According to PBEsol, NiHfTi2 in #123 has a bulk modulus of 136 GPa.
At the PBEsol level, Zr2Ta2Au in I4/mmm shows a bulk modulus of 154 GPa.
According to PBEsol, GaWO4F in P4/nmm has a bulk modulus of 101 GPa.
At the PET-OMAD-S (machine-learned potential) level, Al2Ru4TaTi in #123 shows a bulk modulus of 218 GPa.
At the PBEsol level, SnCd2Se4 in #121 shows a bulk modulus of 26 GPa.
At the PET-OMat-S (machine-learned potential) level, Al2MgTe4 in #111 shows a bulk modulus of 30 GPa.
At the PET-MAD-S 1.6 (machine-learned potential) level, W2CSi in Imm2 shows a bulk modulus of 271 GPa.
At the PET-OMAD-S (machine-learned potential) level, Ga5In2P7 in #119 shows a bulk modulus of 74 GPa.